Relaxed structures from a DFT study of these cases:
- an N vacancy with added 2 H near the interface of Si3N4 on Si(001)
- an N vacancy near the interface of Si3N4 on Si(001)

They can include metastable forms and reference structures, such as a clean host or a free molecule. Learned potentials proposed many of the starting structures, and made any amorphous part.

A periodic cell (H18N72Si163), relaxed in r2SCAN:
253
Lattice="11.5491 0 0 0 11.5491 0 0.5542 0.4135 28.1478" pbc="T T T"
N 6.838 3.535 0.014
N 11.382 5.054 0.084
Si 6.568 8.957 0.061
N 6.557 10.645 0.127
H 0.073 6.022 0.258
N 4.016 3.963 0.437
N 4.154 0.256 0.572
Si 9.709 0.473 0.797
Si 9.906 4.57 0.968
Si 9.718 8.473 0.981
Si 2.462 3.493 1.134
Si 5.617 3.812 1.195
Si 2.546 11.546 1.242
Si 2.808 7.742 1.324
Si 5.641 11.429 1.412
Si 5.204 7.841 1.548
Si 9.961 2.382 2.214
Si 2.114 5.68 2.339
Si 9.762 6.392 2.378
Si 5.875 5.811 2.504
Si 9.627 10.216 2.483
Si 5.981 1.934 2.57
Si 2.161 9.655 2.572
Si 2.261 1.833 2.698
Si 5.709 9.688 2.928
Si 8.028 2.168 3.719
Si 0.177 6.057 3.702
Si 0.195 2.154 3.786
Si 7.864 6.05 3.769
Si 0.096 9.888 3.766
Si 3.957 5.773 3.883
Si 7.819 9.851 3.95
Si 4.139 1.935 4.052
Si 3.834 9.736 4.22
Si 0.179 4.109 5.113
Si 7.925 4.078 5.117
Si 0.165 7.927 5.14
Si 0.163 0.226 5.192
Si 7.888 0.273 5.221
Si 7.847 7.885 5.237
Si 4.041 3.928 5.3
Si 3.943 7.698 5.314
Si 3.999 0.124 5.49
Si 9.824 4.052 6.517
Si 9.806 7.851 6.546
Si 9.805 0.175 6.595
Si 2.06 4.025 6.567
Si 6.015 4.024 6.559
Si 2.019 7.84 6.614
Si 5.924 7.829 6.594
Si 2.01 0.197 6.69
Si 6.008 0.18 6.68
Si 9.81 2.141 7.917
Si 9.812 5.941 7.933
Si 9.806 9.758 7.942
Si 2.038 2.145 7.991
Si 5.974 2.138 7.978
Si 2.054 5.925 7.962
Si 5.965 5.923 7.956
Si 5.968 9.744 7.965
Si 2.069 9.759 7.975
Si 4.01 2.139 9.299
Si 7.907 2.131 9.315
Si 4.01 5.944 9.29
Si 7.885 5.931 9.306
Si 11.71 5.919 9.337
Si 7.883 9.714 9.325
Si 11.715 9.73 9.347
Si 4.024 9.761 9.306
Si 11.685 2.136 9.352
Si 4.025 0.167 10.6
Si 7.89 11.7 10.586
Si 11.716 11.704 10.625
Si 7.882 4.049 10.709
Si 11.716 4.047 10.742
Si 4.005 4.054 10.684
Si 4.023 7.833 10.702
Si 7.874 7.798 10.733
Si 11.727 7.803 10.745
Si 5.965 0.189 11.923
Si 2.107 0.175 11.956
Si 5.924 4.063 12.047
Si 9.789 11.636 11.952
Si 2.115 4.056 12.095
Si 9.796 4.051 12.088
Si 2.122 7.811 12.117
Si 5.93 7.805 12.105
Si 9.795 7.757 12.105
Si 9.797 2.024 13.239
Si 2.149 2.072 13.345
Si 5.919 2.094 13.305
Si 2.07 9.826 13.336
Si 5.984 9.841 13.291
Si 9.786 9.729 13.352
Si 2.156 5.91 13.593
Si 5.901 5.89 13.568
Si 9.81 5.894 13.596
Si 7.881 2.025 14.55
Si 11.71 1.966 14.555
Si 4.047 9.963 14.581
Si 7.868 9.737 14.701
Si 11.693 9.73 14.711
Si 4.057 2.128 14.75
Si 7.829 5.837 14.941
Si 11.782 5.875 14.974
Si 4.041 5.883 15.111
Si 7.874 11.729 15.947
Si 11.762 3.723 16.046
Si 4.114 8.174 16.009
Si 11.62 11.681 16.008
Si 7.956 3.745 16.114
Si 4.011 11.778 16.113
Si 7.776 7.864 16.174
Si 11.832 7.92 16.241
Si 4.06 3.728 16.506
H 9.66 9.775 17.146
Si 9.702 0.709 17.323
Si 9.754 8.284 17.331
Si 9.901 3.229 17.373
Si 2.319 8.604 17.415
Si 1.978 11.684 17.37
Si 6.027 11.714 17.378
Si 5.91 8.543 17.49
Si 1.895 3.106 17.58
Si 6.22 3.245 17.635
N 6.079 10.155 18.194
N 2.081 10.176 18.266
N 1.657 1.518 18.436
N 6.26 1.567 18.447
N 2.761 7.46 18.635
N 1.522 4.253 18.745
N 5.675 7.453 18.833
N 9.933 4.137 18.926
N 6.708 4.365 18.941
H 6.389 6.728 18.881
H 6.855 10.122 18.869
H 11.678 7.608 19.009
N 4.109 5.145 19.406
Si 4.173 6.87 19.407
Si 9.936 11.175 19.438
N 11.126 9.912 19.527
Si 8.315 4.11 19.65
Si 9.85 8.701 19.637
Si 1.404 7.352 19.719
Si 1.235 10.145 19.807
Si 11.621 4.532 19.869
Si 0.799 1.431 20.003
Si 2.538 4.774 20.052
N 8.754 10.078 20.146
N 10.694 0.932 20.198
Si 6.435 1.712 20.187
Si 5.454 4.376 20.205
H 10.069 1.728 20.275
N 1.282 5.882 20.417
N 7.871 2.604 20.557
N 5.181 2.772 20.737
N 0.573 2.999 20.659
N 1.716 8.777 20.664
H 4.061 10.495 20.767
N 1.585 11.559 20.803
H 6.236 8.794 20.874
N 9.309 7.751 21.014
N 8.349 5.043 21.106
N 3.941 7.198 21.147
N 5.904 0.534 21.463
N 10.852 5.013 21.492
Si 8.387 9.209 21.617
N 3.057 4.407 21.726
N 5.71 5.24 21.671
H 6.472 5.901 21.711
Si 9.556 6.125 21.745
Si 3.066 8.554 21.656
N 6.637 9.202 21.721
N 3.924 10.239 21.756
Si 11.195 3.413 22.032
Si 8.337 3.548 21.964
Si 4.898 1.829 22.149
Si 4.16 5.756 22.184
Si 2.577 11.527 22.239
N 3.187 1.583 22.311
Si 5.761 10.56 22.291
N 9.764 2.635 22.36
H 11.567 8.765 22.389
Si 2.476 3.131 22.755
H 11.008 11.633 22.82
N 11.338 8.032 23.049
N 0.809 3.019 23.201
N 2.491 8.279 23.156
N 8.966 9.545 23.251
H 0.782 5.308 23.406
N 9.259 6.466 23.453
N 8.029 3.816 23.676
N 5.434 2.035 23.81
Si 9.845 8.095 23.842
N 2.128 10.911 23.845
N 10.89 11.535 23.829
N 8.207 0.935 23.876
Si 9.104 2.403 23.904
N 4.172 5.991 23.897
Si 1.174 7.516 23.861
N 1.388 5.867 23.989
N 6.041 10.821 23.992
Si 9.228 11.083 24.192
N 3.068 3.546 24.301
H 4.391 7.922 24.368
Si 6.58 0.894 24.452
Si 8.377 5.339 24.476
Si 2.679 9.325 24.465
Si 2.782 5.21 24.709
Si 11.984 2.79 24.836
N 4.317 8.852 24.77
Si 0.789 11.588 24.797
N 7.014 6.301 24.873
Si 4.437 2.819 25.039
Si 5.457 5.666 24.981
N 10.277 2.537 25.067
Si 5.592 9.784 25.328
N 1.424 8.424 25.351
N 1.271 1.526 25.557
N 10.114 8.411 25.566
N 5.204 4.163 25.756
N 11.941 4.135 25.871
N 8.811 10.841 25.869
N 9.089 4.899 26.007
N 6.572 1.021 26.189
Si 10.31 3.766 26.228
N 11.92 10.714 26.152
N 3.908 1.765 26.303
N 6.986 8.848 26.283
Si 11.67 9.036 26.276
N 2.785 5.363 26.444
Si 6.748 7.077 26.43
Si 8.829 9.227 26.366
N 5.163 6.543 26.544
N 4.752 10.623 26.524
Si 8.001 0.399 27.037
Si 5.024 0.679 27.001
Si 2.291 1.753 26.95
Si 4.413 5.087 27.04
H 4.083 10.061 27.035
Si 1.39 4.612 27.133
H 10.269 3.294 27.613
Si 8.563 5.089 27.673
N 7.762 6.587 27.681
Si 12.001 11.091 27.832
N 9.031 1.345 27.898
N 2.04 3.223 27.929
H 2.988 8.338 28.038
N 11.604 9.26 28.037
N 2.035 11.913 28
H 7.741 2.983 28.118
H 8.354 7.314 28.073
N 8.844 8.997 28.072
